Cl/Ge(001)-(2×1), Cl-covered everywhere but the reaction site, reaction SnH4(g) → SnH3* + H* (dissociative adsorption) at the two atoms of one dimer (bare Ge and bare Ge), surface supercell of 2.56 nm² | r2SCAN+rVV10 | zero-point vibrational energy (ZPVE) correction to the barrier height, measured from the adsorbed state: -0.02 eV | zero-point energy correction to the transition-state energy relative to the separated reactants: 0.03 eV | ZPE contribution to the adsorption energy of the precursor state before reaction: 0.04 eV | ΔE_ZPE of the product state, referenced to the separated reactants: 0.07 eV
amorphous SiO2 with 4.1 × 10¹⁴ F atoms/cm², etch step (*O)2SiF2 + FNO(g) → (*O)SiF3 + *ONO (FNO breaking the Si-O back bond; once the site has reacted with 1 HF), Si site with initial bond lengths Si-F 1.56, 1.57 Å and Si-O 1.60, 1.60 Å, breaking the 1.60 Å bond, 1.45 nm² cell | r2SCAN+rVV10 (remark: one patch of a glass that a learned potential made; one site of one small amorphous model; the surface is metastable, as it has a lower form) | ZPE correction to E_a (adsorbed state → TS): 0.01 eV | ZPE correction to the transition-state energy relative to the separated reactants: 0.04 eV | zero-point contribution to the adsorption energy of the reactant: 0.03 eV | vibrational zero-point correction to the product energy with respect to the infinitely separated reactants: 0.04 eV